formula & symmetry & case & theory & result \\
\hline
rhombohedral GePTe$_{3}$ & No. 148 & ε$_{biax}$ = -3% in the (0001) plane & DFT-LDA & strain energy per atom 15.94 meV/atom; average in-plane stress (σ$_{xx}$ + σ$_{yy}$)/2 (tensile > 0) -3.168 GPa \\
trigonal CsRbLiRhBr$_{6}$ & No. 156 & ε$_{biax}$ = +3% in the (11$\bar{2}$0) plane & AM05 & strain energy per atom 3.740 meV/atom; average in-plane stress (σ$_{xx}$ + σ$_{yy}$)/2 (tensile > 0) 0.583 GPa \\
trigonal SrBeSbH & No. 156 & +1.5% uniaxial strain parallel to [0001] & SOGGA11 & strain energy per atom 0.852 meV/atom; uniaxial stress (+ tensile, − compressive) 0.966 GPa \\
hexagonal TlGaSSe & No. 186 & ε$_{biax}$ = +1.2% in the (0001) plane & PET-MAD-S 1.6+D3(BJ) (machine-learned potential) & strain energy per atom 1.995 meV/atom; average in-plane stress (σ$_{xx}$ + σ$_{yy}$)/2 (tensile > 0) 0.997 GPa \\
rhombohedral KAlSbH & No. 160 & +2% (0001) biaxial strain, out-of-plane dimension fixed & PET-OMat-S (machine-learned potential) & strain energy per atom 4.975 meV/atom; average in-plane stress (σ$_{xx}$ + σ$_{yy}$)/2 (tensile > 0) 1.436 GPa \\
rock-salt CaTe & Fm-3m & +4.5% biaxial strain in the (110) plane, other dimensions held & vdW-DF-cx & strain energy per atom 34.09 meV/atom; average in-plane stress (σ$_{xx}$ + σ$_{yy}$)/2 (tensile > 0) 3.577 GPa \\
trigonal CsRbTeF$_{6}$ & No. 143 & ε$_{biax}$ = +1% in the (0001) plane & r2SCAN+SOC & strain energy per atom 0.494 meV/atom; average in-plane stress (σ$_{xx}$ + σ$_{yy}$)/2 (tensile > 0) 0.423 GPa \\
rhombohedral Mo$_{2}$Si$_{3}$C$_{5}$ & No. 160 & ε$_{biax}$ = +1% in the (0001) plane & PET-OMat-S (machine-learned potential) & strain energy per atom 2.649 meV/atom; average in-plane stress (σ$_{xx}$ + σ$_{yy}$)/2 (tensile > 0) 3.749 GPa \\